Computed values

According to ωB97M-V//r2SCAN+rVV10, the etch step *Y + *OH + HF(g) + NH3(g) → *Y-F + H2O(g) + NH3(g) (HF turning OH into H2O, with NH3 as the proton's relay) on hydroxylated bixbyite Y2O3(111), with 3.1 bridging OH per nm² (1.94 nm² cell) (remark: not checked against measurements) has a reaction energy from the separated reactants to the separated products of -0.59 eV.
At the r2SCAN+rVV10 level, Ir_6 on TiN(111):NH, with NH in all sites of the next N layer (remark: an idealized termination; this method missed its lab check; reactions weren't searched for, so a lower one may exist) shows an energy difference E(surface bonds broken) − E(lowest intact form) of -2.74 eV.
At the LDA on PBEsol geometries level, randomly distributed substitutional Zr on Ti sites in TiSi2 (titanium disilicide) (space group Fddd, No. 70) (24.8 defects per 100 lattice sites, i.e. 74% of the Ti sublattice) shows a N(EF) of 0.36 states/(eV atom).
According to transition-state theory on RPBE//r2SCAN+rVV10, the reaction NH3(g) → NH2* + H* (dissociative adsorption; NH2 goes to the In atom and H to the P atom) at the two atoms of one dimer (bare In and bare P) on clean InP(001) (2×4) surface reconstructed with mixed dimers (in-plane supercell area of 2.77 nm²) (remark: r2SCAN+rVV10 missed its lab check on barriers) has a log10 of the pseudo-first-order rate constant (s⁻¹) for reaction of a free site with the gas at 1 Torr and 400 °C of -3.5, a log10 of the pseudo-first-order rate constant (s⁻¹) for reaction of a free site with the gas at 1 Torr and 550 °C of -2.3, a log10 of the pseudo-first-order rate constant (s⁻¹) for reaction of a free site with the gas at 1 Torr and 700 °C of -1.4, a decadic logarithm of the unimolecular rate constant (s⁻¹) for reaction of the adsorbed complex at 400 °C of 3.3, a decadic logarithm of the unimolecular rate constant (s⁻¹) for reaction of the adsorbed complex at 550 °C of 4.9 and a decadic logarithm of the unimolecular rate constant (s⁻¹) for reaction of the adsorbed complex at 700 °C of 6.0.
According to r2SCAN+rVV10//rev-vdW-DF2, the reaction RhF6* → RhF5* + F* on Si-terminated MnP-type RhSi(011) (axes b < a < c) precovered with 3.8 N(CH3)2 per nm² (in-plane cell area 1.58 nm²) (remark: the same calculation in rev-vdW-DF2 missed its lab check on clean surfaces' barriers; the layer rearranges into a higher form than its reference, and a lower one may exist) has an activation barrier relative to the adsorbed reactant of 0.30 eV.
At the optB88-vdW//rev-vdW-DF2 level, MoO2(acac)2 on Mo(321) with 5.4 Si/nm² preadsorbed (1.67 nm² cell, acac: acetylacetonate) (remark: the same calculation in rev-vdW-DF2 missed its lab check on clean surfaces; an adsorbed state may be short-lived; the clean surface was searched harder than the layer; it binds differently on the clean surface) shows a change in adsorption energy relative to the clean surface (positive = weaker binding) of 2.87 eV.
According to TASK on r2SCAN geometries, anatase-phase TiO2 (space group I41/amd) with 6.25% of the Ti atoms replaced by Ce (1.8×10²¹ cm⁻³) (without spin-orbit coupling, periodic arrangement of neutral dopant atoms, undoped bulk r2SCAN cell dimensions) (remark: not checked against measurements) has a mean energy of the Ce f level in the conduction band (above the valence band edge) of 3.47 eV, a bottom of the Ce f level in the conduction band (above the valence band edge) of 3.13 eV, a top of the Ce f level in the conduction band (above the valence band edge) of 3.75 eV, a filling of the Ce f level in the conduction band of 0.0 % and a share on Ce of the Ce f level in the conduction band of 83 %.
At the ωB97X-D3(BJ) level, an intermediate in the gas-phase formation of Mo(NH2)2I4 from MoI4 and N2H4 via oxidative addition (triplet state, old and new bonds both present) shows a scissile N–N bond distance of 1.43 Å, a Mayer index for the N–N bond that undergoes scission of 1.01, a separation of the molybdenum and nitrogen atoms between which the reaction forms a bond of 2.15 Å and a molybdenum-nitrogen bond order from Mayer analysis for the bond that the reaction forms of 0.49.
According to HSE06, Ce on Li's site in ferroelectric LiTaO3 (space group R3c) (remark: a less sure level; not checked against measurements) has an emission linewidth at 300 K for hole capture by the +2 charge state of 0.67 eV.
According to HISS, a W_i center in α-aluminium oxide (space group R-3c, No. 167) (total magnetization (μB): 2 for q = +2, 1 for q = +1) (remark: this method missed its lab check) has a (1+/2+) charge transition level above the VBM of 6.24 eV and a (1+/2+) charge transition level below the CBM of 3.21 eV.
According to r2SCAN, a Rh_Si center in Si (elemental silicon) (charge state -1) (remark: rough, as its electronic state depends on the k-points; its structure depends on the supercell's size) has a Rh off-centering distance d_off of 0.26 Å.
According to r2SCAN, an O atom (bonded to 3 In; to 4 In without the defect; 2.34 Å from the defect) at an O vacancy holding one H (charge -1; as H on metal; the missing O was bonded to 2 In, 1 Ga and 1 Zn; nearest metals Zn at 1.8 Å, Ga at 2.0 Å, In at 2.2 Å, In at 2.6 Å and In at 3.3 Å) in amorphous In-Ga-Zn-O (In:Ga:Zn = 3:2:1) (remark: not checked against measurements; a learned potential made the glass; it may ionize in a larger cell; metals trap two of the electrons, and in HSE06 such forms are almost never as stable as charge +1; includes a lasting rearrangement of the glass; without the cell's charged background, about 0.2 eV higher per unit of positive charge; with the core hole its sign may differ) has an initial-state oxygen 1s core-electron binding energy minus its mean value in the film without defects of 0.15 eV and an initial-state contribution to the O 1s binding energy shift, referenced to the same atom with no defect present of 0.39 eV.
At the r2SCAN level, Hf0.5Zr0.5O2 (orthorhombic, Pca21, polar) with 1.56% of the anions replaced by S (fully relaxed Hf16Zr16O63S supercell, one special quasi-random structure) (remark: not checked against measurements) shows a computed band gap Eg (counting any defect levels) of 3.76 eV.
According to rev-vdW-DF2, the reaction SiCl3OCH3* → SiCl2OCH3* + Cl* on Si-terminated ZrSi2(021) (axes c < a < b) (remark: this method missed its lab check; the saddle is mainly another motion than the bond's breaking) has a transition-state energy referenced to the vapor-phase reactant of -0.27 eV.
According to r2SCAN, an O atom (bonded to 3 Ga; 3.18 Å from the defect) at an O vacancy (charge +2; the missing O was bonded to 3 Ga; nearest metals Ga at 1.8 Å, Ga at 2.4 Å, Ga at 2.6 Å, Ga at 2.9 Å and Ga at 3.3 Å) in amorphous Ga-Zn oxide (Ga:Zn = 5:1) (remark: not checked against measurements; a learned potential made the glass; includes a lasting rearrangement of the glass; without the cell's charged background, about 0.2 eV higher per unit of positive charge; with the core hole its sign may differ) has an initial-state oxygen 1s core-electron binding energy minus its mean value in the film without defects of 0.23 eV and an initial-state contribution to the O 1s binding energy shift, referenced to the same atom with no defect present of -0.28 eV.
According to r2SCAN, Be on Si's site next to Be on Si's site in 4H-SiC (space group P63mc) (in its lowest form at each charge) (remark: not checked against measurements) has a charge-state -1 relaxation volume, Fermi level pinned to the valence band edge of -1.2 Å^3, a relaxation volume in charge state -1 with the Fermi level at the conduction band minimum of -1.6 Å^3, a biaxial strain coefficient of the formation energy ((001) plane, tensile strain positive) in charge state -1, Fermi energy at the valence-band maximum of 130 meV/%, a rate of change of the formation energy with uniaxial-stress tensile strain along [100], q = -1, Fermi energy at the valence band edge, lowest value over orientations of 32 meV/% and an upper limit over orientations of the formation energy vs. tensile strain slope, uniaxial stress along [100], charge -1, Fermi energy at the valence band edge of 77 meV/%.